According to WC, Tl₂PdCl₃Br [Amm2] (-1.6% uniaxial strain along [001]) has a calculated Eg of 0.8 eV.